{"compound": "Cs2AgCuI4", "space_group": "P-4m2", "method": "r2SCAN+rVV10", "frequency of the lowest-lying optical mode [cm-1]": 25, "highest optical phonon frequency for q → 0 including the nonanalytic term [cm-1]": 136, "vibrational frequency of copper moving in phase with its own copies [cm-1]": 99}
{"compound": "Ta2O3BrCl3", "space_group": "Cm", "method": "r2SCAN+D4", "frequency of the lowest-lying optical mode [cm-1]": 49, "highest optical phonon frequency for q → 0 including the nonanalytic term [cm-1]": 949, "total hyperbolic bandwidth [cm-1]": 707, "wavenumber of the lowest infrared-active vibration [cm-1]": 71}
{"compound": "Tl2AgCuI4", "space_group": "I-42m", "method": "r2SCAN+rVV10", "frequency of the lowest-lying optical mode [cm-1]": 21, "highest optical phonon frequency for q → 0 including the nonanalytic term [cm-1]": 147, "vibrational frequency of copper moving in phase with its own copies [cm-1]": 97}
{"compound": "LiTlTe", "space_group": "F-43m", "method": "r2SCAN+rVV10", "frequency of the lowest-lying optical mode [cm-1]": 59, "highest optical phonon frequency for q → 0 including the nonanalytic term [cm-1]": 257}